- Li3NbO4 (I4/mmm, tetragonal), -1.5% biaxial strain in the (110) plane: r2SCAN+D3(BJ)-ATM lowest optical phonon frequency at Γ (imaginary shown as negative) -79.02 cm⁻¹, orientationally averaged electronic relative permittivity εr,∞ 4.562, mean long-wavelength refractive index 2.136
- AgZnVS3O (P1, triclinic): GGA-PBEsol ρ 3.824 g/cm³, average nearest-neighbor distance 2.029 Å, length of lattice vector a 5.337 Å, cell parameter along the b axis 5.728 Å, c 6.077 Å, average distance d_avg from O to the 2 nearest atoms 1.805 Å